First-principles data

Within HSE06-D3//r²SCAN+rVV10, AlBr3 adsorbed on α-cristobalite SiO2(101) with 4.9 single silanols per nm² (coverage 0.61 per nm², intact) (remark: the same calculation in r2SCAN+rVV10 missed its lab check; counts from the monomer, though the vapour can be largely dimers) is found to have an adsorption energy, negative when adsorption is favourable of -1.79 eV. Within RPBE-D3//r²SCAN+rVV10, SiCl4 adsorbed on the hydroxylated (0001) surface of α-Al2O3, with 15.3 bridging OH groups per nm² (coverage 0.73 per nm², intact) (remark: not checked against measurements) is found to have an adsorption energy, negative when adsorption is favourable of -0.48 eV. Within rev-vdW-DF2//r²SCAN+rVV10, Ti(NMe2)4 adsorbed on Si(100)-(2×1), with one NH2 and one H on each dimer, and every NH2 on the same side of the row (coverage 0.85 per nm², intact) (remark: not checked against measurements) is found to have an adsorption energy, negative when adsorption is favourable of -0.61 eV. Within rev-vdW-DF2//r²SCAN+rVV10, BF3 adsorbed on bare monoclinic HfO2(-111) (coverage 0.76 per nm², intact) (remark: not checked against measurements) is found to have an adsorption energy, negative when adsorption is favourable of -2.15 eV.